DFT results

Formula	Symmetry	System	Functional	Remark	Result
GaScN2	C2/m	-	SevenNet-0 (machine-learned potential)	-	lowest optical phonon at the zone centre (negative if imaginary) 112.2 cm⁻¹
Al2SnTe	I-42d	-	LDA	-	lowest optical phonon at the zone centre (negative if imaginary) 54.24 cm⁻¹
K3Mg2F7	I4/mmm	-	GGA-PBEsol	-	lowest optical phonon at the zone centre (negative if imaginary) 78.30 cm⁻¹; mean electronic relative permittivity 2.075; long-wavelength refractive index (mean over directions) 1.441; birefringence (extraordinary less ordinary index) -0.002
SrCaPt3Zn	R3m	at 15 GPa	PET-OMAD-S (machine-learned potential)	-	lowest optical phonon at the zone centre (negative if imaginary) 83.67 cm⁻¹
NaRa2O6Br	Fm-3m	-1.5% biaxial strain in the (001) plane	PET-MAD-S 1.6+D3(BJ) (machine-learned potential)	-	lowest optical phonon at the zone centre (negative if imaginary) 106.0 cm⁻¹
Pb3SnSe4	R-3m	-1% biaxial strain in the (0001) plane	LDA	-	lowest optical phonon at the zone centre (negative if imaginary) 26.75 cm⁻¹
Li2AlIrO4	P2/m	+2% biaxial strain in the (100) plane, other dimensions held	r²SCAN	-	lowest optical phonon at the zone centre (negative if imaginary) 97.08 cm⁻¹; mean electronic relative permittivity 4.186; long-wavelength refractive index (mean over directions) 2.046
Li2CsCl3	Immm	on the lattice of Li2TlCl3	BEEF-vdW	doubtful: the result may have an error that comes from the set-up or the analysis	lowest optical phonon at the zone centre (negative if imaginary) -349.6 cm⁻¹